crystal & symmetry & case & theory & result \\
\hline
K2NaTlV2O6F2 & P-3m1 & - & r²SCAN & ρ$_{calc}$ 3.92 g/cm^3; atomization energy per atom 4.83 eV per atom \\
alpha-PbO2-type magnesium hydride & - & - & GGA-PBEsol & calculated band gap 3.40 eV \\
Ac$_{2}$TlI$_{2}$ & P$\bar{3}$m1 & - & vdW-DF-cx & E$_{f}$ -0.96 eV per atom \\
Al$_{3}$LiB$_{2}$O$_{8}$ & P2$_{1}$/c & - & r²SCAN & E$_{f}$ -2.98 eV per atom \\
Na$_{5}$N$_{3}$Cl$_{4}$ & C2/m & start: r²SCAN & G0W0 from r²SCAN & lowest direct E$_{g}$^QP (G0W0 from r2SCAN) 7.83 eV; smallest vertical gap minus band gap by single-shot GW on r2SCAN orbitals 0.46 eV \\
Re$_{3}$B & Cmcm & - & GGA-PBEsol & E$_{f}$ -0.23 eV per atom \\
matlockite-type lead fluoroiodide & - & - & r²SCAN+rVV10 & net magnetization 0.00 μB per atom \\
rhombohedral perovskite AlBiO$_{3}$ & - & - & r²SCAN & calculated band gap 3.45 eV \\
YTcSi & P4/nmm & - & r²SCAN & E$_{f}$ -0.62 eV per atom \\
Br|Si3|H with 24×10¹² electrons per cm² & - & - & LDA (rigid bands) & Stark shift ΔE$_{g}$ 33 meV; V$_{gate}$ 1.43 V; capacitive equivalent oxide thickness (CET) 1.44 nm \\
LiErS2 & R-3m & - & r²SCAN & ρ$_{calc}$ 4.97 g/cm^3; ΔE vs. competing phases -64 meV/atom \\
CsPaO3 & C2/m & - & r²SCAN+rVV10 & ρ$_{calc}$ 6.33 g/cm^3; atomization energy per atom 6.51 eV per atom \\